Calculations on PrCd3As3 (#194) with HSE06 (remark: 4f levels left out) yield a calculated E_gap of 0.80 eV.
With PBE, we obtain for ErPt2Si2 (P4/nmm) (remark: 4f levels left out) a calculated E_gap of 0.00 eV.